Calculated properties

amorphous InGaZnO4 (cooled at 3 K/ps), O atom (bonded to 3 Ga; 3.74 Å from the defect) at interstitial H (charge -1; as a hydroxyl; nearest metals Ga at 2.4 Å, In at 2.4 Å, Zn at 2.4 Å, In at 2.7 Å and Ga at 3.4 Å) by r2SCAN (remark: not checked against measurements; a learned potential made the glass; metals trap two of the electrons, and in HSE06 such forms are almost never as stable as charge +1; includes a lasting rearrangement of the glass; without the cell's charged background, about 0.2 eV higher per unit of positive charge; with the core hole its sign may differ) => initial-state ΔBE(O 1s) vs. the O mean in the defect-free film 0.00 eV, O 1s binding energy shift without final-state effects, relative to the same atom in the absence of the defect -0.21 eV